DFT results

When a (110)-oriented TaMn2Si surface [Fm-3m] (6.2 Å thin film) is calculated with HSE06 (remark: doubtful), the WF is 4.6 eV. When a (10-11)-oriented NiAu4Sn10 surface [R-3m] (7.9 Å thin film) is calculated with WC, the WF is 4.2 eV.